DFT results

[LC-ωPBE-D3(BJ)/SMD//B3LYP-D4] combined attack of H₃PO₄ and H₃O⁺ on a Si(OSiH₃)₂F-OSiH₃ cluster representing SiO₂ with Si–O bond rupture in aqueous medium, associative reaction path, 1 M etchant as a preformed complex, 3 added explicit waters (remark: this method missed its lab check): ΔG‡ at 25 °C (maximum rise in G from the reactants or any prior minimum) = 66.3 kJ/mol, log₁₀(k_TST/s⁻¹) per bond (25 °C, [preassociated etchant] = 1 M) = 1.2
[PBE0-D3(BJ)/SMD//B3LYP-D4] the aqueous cleavage of the Si-O bond of Si(CH3)(OH)2-OSiH3 (a cluster model of a low-k organosilicate) by acetic acid, 3 further explicit waters, etchant at 1 mol/L, associative path (remark: this method missed its lab check): ΔG‡ at 25 °C (maximum rise in G from the reactants or any prior minimum) = 85.1 kJ/mol, log10(k_Eyring/s⁻¹) per bond at 25 °C with 1 mol/L etchant = -2.1